DFT results

* Si2CGe [P3m1], at 4 GPa: DFT (PBE) DOS within ~0.2 eV of EF 0.269 states/eV per atom
* MnCoNi6 [#123]: PW91 DOS within ~0.2 eV of EF 1.146 states/eV per atom, degree of spin polarisation around EF -61.15 %, highest spin moment of any atom 3.194 μB
* AuBiTe2 [#156]: DFT-LDA DOS within ~0.2 eV of EF 0.292 states/eV per atom, avg. Fermi velocity vF 4.741 10⁵ m/s
* Ti4VCN4 [#160]: SCAN DOS within ~0.2 eV of EF 0.442 states/eV per atom
* LiCdSn [#194], at the lattice parameters of LiMgSn: DFT (PBEsol) (remark: doubtful) DOS within ~0.2 eV of EF 0.441 states/eV per atom
* SrMg4Si3 [#123]: DFT (PBEsol) DOS within ~0.2 eV of EF 0.207 states/eV per atom
* ScTaSiGe [Pmc21]: DFT (PBE) DOS within ~0.2 eV of EF 0.237 states/eV per atom
* Mn2FePtZn4 [#47], under uniaxial strain of +2% in the [100] direction: DFT (PBEsol) DOS within ~0.2 eV of EF 0.616 states/eV per atom, degree of spin polarisation around EF -53.46 %, highest spin moment of any atom 3.224 μB, strain energy 1.598 meV per atom, uniaxial stress (tension positive) 1.935 GPa